Calculated properties

compound, case, functional, remark, result
bare W(110), "reaction Hf(NMe2)4 → Hf(NMe2)3* + NMe2* (Hf(NMe2)4 = tetrakis(dimethylamido)hafnium) at a full inhibitor layer of 1,3-diisopropylimidazol-2-ylidene (bound by IiPr → C9H15N2* + ½ H2; 1.3 per nm²), 1.48 nm² cell, gas at 10 Pa", transition-state theory on optB88-vdW//r²SCAN+rVV10, "not checked against measurements; from a constrained structure, not a true saddle; the top may be a constrained point on the way into the layer; with estimated vibrations", log10 of the rate constant of the reaction from the adsorbed state in s⁻¹ (250 °C) -1.7
amorphous HfO2 with 6.7 OH per nm², "reaction MoCl5 → MoCl4* + Cl* at a full inhibitor layer of ethanol (bound by EtOH + OH* → C2H5O* + H2O; 5.9 per nm²), 1.19 nm² cell, gas at 10 Pa", transition-state theory on optB88-vdW//r²SCAN+rVV10, "not checked against measurements; from a constrained structure, not a true saddle; one patch of a glass that a learned potential made; with estimated vibrations", log10 of the rate constant of the reaction from the adsorbed state in s⁻¹ (400 °C) -0.9
bare Cu(111), "reaction MoCl5 → MoCl5* (between the inhibitors) at a full inhibitor layer of acetic acid (bound by AcOH → C2H3O2* + ½ H2; 6.7 per nm²), less one molecule per cell,, 1.48 nm² cell, gas at 10 Pa", transition-state theory on rev-vdW-DF2//r²SCAN+rVV10, "not checked against measurements; from a constrained structure, not a true saddle; the adsorbed precursor is ionized, so this holds only at about one per cell; the inhibitors move aside, over an unknown barrier; the top may be a constrained point on the way into the layer; with estimated vibrations", log10 of the rate constant of the reaction from the adsorbed state in s⁻¹ (400 °C) 7.0
hydroxylated m-ZrO2(-111) with 4.5 bridging OH/nm², "reaction O-H* + Hf(NMe2)4 → O-Hf(NMe2)3* + HNMe2 (Hf(NMe2)4 = tetrakis(dimethylamido)hafnium) at a full inhibitor layer of butanal (bound by butanal + H* → C4H9O*; 3.0 per nm²), A = 1.33 nm², P = 10 Pa", transition-state theory on HSE06-D3(BJ)//r²SCAN+rVV10, not checked against measurements; an unconfirmed saddle; with estimated vibrations, log10 of the rate constant of the reaction from the adsorbed state in s⁻¹ (250 °C) -3.3